We ran r2SCAN on r2SCAN+rVV10 geometries on the reaction Si-H + H2S → Si-SH + H2 of one molecule with one Si-H bond in hydrogenated amorphous silicon carbide (SiC:H) with 42% H (modelled as Si40C44H60) (at one 1.48 Å bond picked as typical, with the attacked Si bonded to 1 H, 1 C and 2 Si, and the leaving H to 1 Si) (remark: not checked against measurements; the glass is a bond-switching model) and found that its E(pre-reaction complex) − E(empty glass) − E(free molecule) is 0.48 eV.